{"formula": "SiGe", "sg": "F-43m", "case": "recoiling Si atom, bonded to 4 Ge, 144-atom cell at 0 K, kicked about 3° off [100], 53° from pointing at a bonded neighbour, on a line that passes 1.8 Å from the Ge atom 4.2 Å ahead, one trajectory after a recoil of 18.8 eV", "xc": "r2SCAN meta-GGA", "remark": "not checked against measurements", "potential energy over the perfect crystal's (at the trajectory's highest frame) [eV]": 15.82}
{"formula": "Si", "sg": "Fd-3m, No. 227", "case": "Si primary knock-on atom (PKA), PKA coordinated by 4 Si, 144-atom supercell, 0 K, recoil direction [-0.33 -0.95 -1], 49° from the direction to a bonded neighbor, impact parameter 0.9 Å with the Si atom 3.7 Å ahead, single trajectory, PKA energy 11.9 eV", "xc": "HSE06 on r2SCAN geometries", "remark": "not checked against measurements", "potential energy over the perfect crystal's (at the trajectory's highest frame) [eV]": 11.35}
{"formula": "SiC", "sg": "F-43m, No. 216", "case": "C primary knock-on atom (PKA), PKA coordinated by 4 Si, 184-atom supercell, 0 K, recoil about 3° off [100] and 52° from the direction to a bonded neighbor, impact parameter 0.2 Å with the C atom 4.3 Å ahead, single trajectory, PKA energy 18.8 eV", "xc": "PBEsol on r2SCAN geometries", "remark": "not checked against measurements", "potential energy over the perfect crystal's (at the trajectory's highest frame) [eV]": 15.15}
{"formula": "AlN", "sg": "P6_3mc, No. 186", "case": "Al primary knock-on atom (PKA), wurtzite, PKA bonded to 4 N, 192-atom supercell at 0 K, launched toward a bonded neighbor about 3° off that bond axis, 3° from the direction to a bonded neighbor, 108° from the c axis, impact parameter 0.1 Å with the N atom 1.9 Å ahead, single trajectory at a PKA energy of 20.6 eV", "xc": "r2SCAN molecular dynamics", "potential energy over the perfect crystal's (at 35.88 fs) [eV]": 14.39, "potential energy over the perfect crystal's (at 54.55 fs) [eV]": 14.95, "potential energy over the perfect crystal's (at 82.61 fs) [eV]": 15.66, "potential energy over the perfect crystal's (at 122.49 fs) [eV]": 13.34, "potential energy over the perfect crystal's (at 182.14 fs) [eV]": 13.13}
{"formula": "Si3N4", "case": "recoiling N atom, β-Si3N4 structure, off the threefold axes, bonded to 3 Si, 182-atom cell at 0 K, kicked about 3° off the line of one of its bonds, towards that neighbour, 3° from pointing at a bonded neighbour, 90° from the c axis, on a line that passes 0.1 Å from the Si atom 1.7 Å ahead, one trajectory after a recoil of 46.9 eV", "xc": "RPBE on r2SCAN geometries", "remark": "not checked against measurements", "potential energy over the perfect crystal's (at the trajectory's highest frame) [eV]": 33.32}
{"formula": "HfO2", "case": "O primary knock-on atom (PKA), monoclinic baddeleyite structure, axes a < b < c, β = 99°, bonded to 3 Hf, 192-atom cell at 0 K, kicked along [-1 -0.35 0.36], 68° from pointing at a bonded neighbour, on a line that passes 0.8 Å from the Hf atom 3.5 Å ahead, one trajectory after a recoil of 35.7 eV", "xc": "HSE06 on r2SCAN geometries", "remark": "not checked against measurements", "potential energy over the perfect crystal's (at the trajectory's highest frame) [eV]": 24.42}
{"formula": "MgO", "sg": "Fm-3m, No. 225", "case": "O primary knock-on atom (PKA), PKA coordinated by 6 Mg, 184-atom supercell, 0 K, recoil direction [0.2 -0.44 1], 26° from the direction to a bonded neighbor, impact parameter 0.8 Å with the Mg atom 4.6 Å ahead, single trajectory, PKA energy 42.8 eV", "xc": "r2SCAN meta-GGA", "remark": "not checked against measurements", "potential energy over the perfect crystal's (at the trajectory's highest frame) [eV]": 31.54}
{"formula": "Al2O3", "case": "Al primary knock-on atom (PKA), corundum phase, 190 atoms, 0 K, one run, recoil atom 6-fold coordinated by O, initial kinetic energy 88.7 eV, directed at ≈3° to [10-10] and 37° to the vector toward a coordinating atom, along a line passing 0.6 Å from the Al atom 2.7 Å in front", "xc": "r2SCAN molecular dynamics", "potential energy over the perfect crystal's (at 36.94 fs) [eV]": 47.03, "potential energy over the perfect crystal's (at 55.06 fs) [eV]": 58.09, "potential energy over the perfect crystal's (at 80.71 fs) [eV]": 44.65, "potential energy over the perfect crystal's (at 120.88 fs) [eV]": 38.99, "potential energy over the perfect crystal's (at 183.01 fs) [eV]": 34.50, "potential energy over the perfect crystal's (at 272.68 fs) [eV]": 26.66}
{"formula": "Ge", "sg": "Fd-3m, No. 227", "case": "Ge primary knock-on atom (PKA), single 11.9 eV recoil event, 4 Ge nearest neighbours, 144-atom supercell at 0 K, initial velocity ~3° from [111] and 3° from the vector to one of those neighbours, aimed to miss the Ge atom 2.5 Å ahead by 0.1 Å", "xc": "r2SCAN molecular dynamics", "potential energy over the perfect crystal's (at 59.36 fs) [eV]": 4.54, "potential energy over the perfect crystal's (at 89.69 fs) [eV]": 8.16, "potential energy over the perfect crystal's (at 136.51 fs) [eV]": 9.05, "potential energy over the perfect crystal's (at 204.01 fs) [eV]": 9.04, "potential energy over the perfect crystal's (at 301.51 fs) [eV]": 8.37, "potential energy over the perfect crystal's (at 444.01 fs) [eV]": 8.18}
{"formula": "GaAs", "sg": "F-43m, No. 216", "case": "As primary knock-on atom (PKA), PKA coordinated by 4 Ga, 144-atom supercell, 0 K, recoil about 3° off [110] and 33° from the direction to a bonded neighbor, impact parameter 0.2 Å with the As atom 4.0 Å ahead, single trajectory, PKA energy 27.1 eV", "xc": "PBEsol on r2SCAN geometries", "remark": "not checked against measurements", "potential energy over the perfect crystal's (at the trajectory's highest frame) [eV]": 17.41}
{"formula": "C", "sg": "Fd-3m, No. 227", "case": "C primary knock-on atom (PKA), single 32.6 eV recoil event, 4 C nearest neighbours, 184-atom supercell at 0 K, initial velocity ~3° from [-1-1-1] and 69° from the vector to one of those neighbours, aimed to miss the C atom 4.6 Å ahead by 0.2 Å", "xc": "r2SCAN molecular dynamics", "potential energy over the perfect crystal's (at 25.31 fs) [eV]": 27.68, "potential energy over the perfect crystal's (at 36.91 fs) [eV]": 25.99, "potential energy over the perfect crystal's (at 53.29 fs) [eV]": 24.70, "potential energy over the perfect crystal's (at 80.24 fs) [eV]": 23.65, "potential energy over the perfect crystal's (at 120.02 fs) [eV]": 24.13, "potential energy over the perfect crystal's (at 181.35 fs) [eV]": 22.35}
{"formula": "SiO2", "case": "Si primary knock-on atom (PKA), α-quartz structure, PKA coordinated by 4 O, 180-atom supercell, T = 0 K, recoil directed toward a bonded neighbor ~3° off that bond axis, 3° from the direction to a bonded atom and 109° from the c axis, impact parameter 0.1 Å to the O atom 1.6 Å ahead, single trajectory at a PKA energy of 29.7 eV", "xc": "HSE06 on r2SCAN geometries", "remark": "not checked against measurements", "potential energy over the perfect crystal's (at the trajectory's highest frame) [eV]": 21.72}